{"compound": "bare Ru(0001)", "system": "band of the antisymmetric C-H stretch of CH3 bonded to Si (2 modes per cell) at the reacting site before the step SiMe3* → SiMe2* + Me* (earlier: SiMe3(NMe2) dissociates at its bond to NMe2), 1.0 nm² cell", "method": "PBEsol", "remark": "such values missed their lab check in r2SCAN+rVV10", "harmonic band position averaged over modes with intensities as weights [cm⁻¹]": 3030}
{"compound": "4H-SiC", "space_group": "P63mc", "system": "Cl on C's site next to P on C's site, 4H polytype, charge 0, Cs symmetry, local vibrational mode: the 2nd highest of 3, in a phonon gap", "method": "RPBE at r2SCAN's lattice", "remark": "its lab check passed, but had no case like this", "harmonic vibrational frequency [cm⁻¹]": 653}
{"compound": "cubic yttrium sesquioxide", "system": "Al substitutional on Y neighboring a N substitutional on O, charge +4, C1 symmetry, local vibrational mode: the 2nd highest of 6, an asymmetric O-N-O stretch", "method": "HSE06 at r2SCAN's lattice", "remark": "its lab check passed, but had no case like this", "harmonic vibrational frequency [cm⁻¹]": 1054}
{"compound": "MgO", "space_group": "Fm-3m", "system": "Ti on Mg's site next to interstitial H, charge -1, C3v symmetry, local vibrational mode: the highest of 2", "method": "PBEsol at r2SCAN's lattice", "harmonic vibrational frequency [cm⁻¹]": 1958}
{"compound": "α-quartz GeO2", "space_group": "P3121", "system": "P on Ge's site next to a vacancy of O, charge -1, C1 symmetry, local vibrational mode: the highest of 7, mainly a stretch of O-P", "method": "RPBE at r2SCAN's lattice", "remark": "its lab check passed, but had no case like this", "harmonic vibrational frequency [cm⁻¹]": 1167}
{"compound": "HfO2", "space_group": "Pca21", "system": "Si on Hf's site next to interstitial O, charge +2, at a 3-fold site of O, C1 symmetry, local vibrational mode: the 3rd highest of 4", "method": "RPBE at r2SCAN's lattice", "remark": "its lab check passed, but had no case like this", "harmonic vibrational frequency [cm⁻¹]": 848}
{"compound": "2H-MoS2", "space_group": "P63/mmc", "system": "Se on S's site next to interstitial H, 2H polytype, at the measured lattice, charge +1, C3v symmetry, local vibrational mode: the highest of 2, mainly a stretch of S-H", "method": "HSE06", "harmonic vibrational frequency [cm⁻¹]": 2500}
{"compound": "a-Si₃N₄ surface model with NH₂ and NH terminations (areal densities of 4.3 and 4.3 nm⁻², respectively)", "system": "band of the rock of CH3 bonded to N (mixed with the antisymmetric deformation of CH3 bonded to N; the highest in wavenumber of 4 such; 2 modes per cell) at the reacting site after the step N-H* + Hf(NMe2)4 → N-Hf(NMe2)3* + HNMe2, 1.2 nm² surface cell", "method": "PBEsol", "remark": "such values missed their lab check in r2SCAN+rVV10; one small patch, and a learned potential made the glass; the product may have lower forms", "harmonic band position averaged over modes with intensities as weights [cm⁻¹]": 1227}